{"formula": "HfZrO4", "sg": "Pc", "case": "Si on Hf's site next to W on Hf's site, polar orthorhombic phase, Hf and Zr in alternate (001) planes, charge 0, spin 1, about C1 symmetry, nucleus: Hf with 7 O at 2.03 to 2.30 Å, 3.74 Å from the atom with the most spin", "xc": "HSE06", "remark": "hardly checked against measurements for such a metal; the isotropic part lacks core polarization", "isotropic hyperfine coupling constant of ¹⁷⁷Hf [MHz]": 3.31, "¹⁷⁷Hf anisotropic hyperfine parameter b (A∥ = a + 2b) [MHz]": 0.28}
{"formula": "monoclinic HfO₂", "case": "C_O–W_Hf, charge +1, spin 1/2, on the O site with 4 Hf at a mean 2.20 Å, about C1 symmetry, nucleus: Hf with 6 O at 2.03 to 2.23 Å and 1 C at 2.44 Å, 2.44 Å from the atom with the most spin", "xc": "r2SCAN on HSE06 geometries", "remark": "hardly checked against measurements for such a metal; this charge is never the stable one; the isotropic part lacks core polarization", "isotropic hyperfine coupling constant of ¹⁷⁷Hf [MHz]": 37.3, "¹⁷⁷Hf anisotropic hyperfine parameter b (A∥ = a + 2b) [MHz]": 7.96}
{"formula": "β-Si₃N₄", "case": "C_Si–Hf_Si, charge -3, spin 1/2, about C1 symmetry, nucleus: Hf with 5 N at 2.03 to 2.32 Å, part of the defect, 3.17 Å from the atom with the most spin", "xc": "r2SCAN on HSE06 geometries", "remark": "the isotropic part lacks core polarization", "isotropic hyperfine coupling constant of ¹⁷⁷Hf [MHz]": -2.89, "¹⁷⁷Hf anisotropic hyperfine parameter b (A∥ = a + 2b) [MHz]": 5.84}
{"formula": "HfSiO4", "sg": "I41/amd", "case": "B on Si's site next to P on Si's site, charge +1, spin 1/2, about Cs symmetry, nucleus: Hf with 8 O at 2.07 to 2.34 Å, 3.91 Å from the atom with the most spin", "xc": "r2SCAN on HSE06 geometries", "remark": "the isotropic part lacks core polarization", "isotropic hyperfine coupling constant of ¹⁷⁷Hf [MHz]": -3.37, "¹⁷⁷Hf anisotropic hyperfine parameter b (A∥ = a + 2b) [MHz]": 0.24}